- rhombohedral TiBaO$_3$ (R3m), barium-site niobium (NbBa): r2SCAN nearest-neighbour Nb–O distance, charge state +3 1.93 Å, displacement of Nb from the lattice site in charge state +3 1.01 Å, nearest-neighbour Nb–O distance, charge state +2 2.00 Å, displacement of Nb from the lattice site in charge state +2 0.95 Å
- hexagonal GeO$_2$, germanium-site niobium (NbGe): DD-RSH-CAM nearest-neighbour Nb–O distance, charge state +1 1.81 Å, displacement of Nb from the lattice site in charge state +1 0.06 Å, nearest-neighbour Nb–O distance, charge state 0 1.89 Å, displacement of Nb from the lattice site in charge state 0 0.05 Å, nearest-neighbour Nb–O distance, charge state -1 1.86 Å, displacement of Nb from the lattice site in charge state -1 0.21 Å
- wurtzite BeO (P63mc), Nb on Be's site: DD-RSH-CAM nearest-neighbour Nb–O distance, charge state +3 1.82 Å, displacement of Nb from the lattice site in charge state +3 0.20 Å, nearest-neighbour Nb–O distance, charge state +2 1.84 Å, displacement of Nb from the lattice site in charge state +2 0.26 Å, nearest-neighbour Nb–O distance, charge state +1 1.95 Å, displacement of Nb from the lattice site in charge state +1 0.22 Å